Simulation summary

Formula; Space group; Theory; Result
LiCo3C; Pm-3m; r2SCAN meta-GGA; "shear modulus 88 GPa; Young's modulus 222 GPa"
TaGaC; Ama2; r2SCAN meta-GGA; net magnetic moment 0.0 μB/atom